First-principles data

- gaseous PdF3⁺, singlet, cation of: palladium trifluoride: ωB97X-D3(BJ) (remark: a ground state's spin is unsure) Pd(center)–F(ligand) distance 1.784 Å, F–Pd–F valence angle 102 °
- gaseous PdF2⁻, doublet, anion of: palladium difluoride: ωB97X-D3(BJ) Pd(center)–F(ligand) distance 2.019 Å, F–Pd–F valence angle 180 °